| Formula | Space group | experiment | Functional | Modulus of rigidity (G) [GPa] | Young's modulus [GPa] | Poisson's ratio ν | Density [g cm⁻³] | Bulk modulus (K) [GPa] | Universal anisotropy |
|---|---|---|---|---|---|---|---|---|---|
| NaFe4Sb12 | Im-3 | bulk modulus = 85 GPa (filled skutterudite, compression to 9.5 GPa) | r2SCAN | 50.9 | 123 | 0.21 | 7.23 | 70.8 | 0.36 |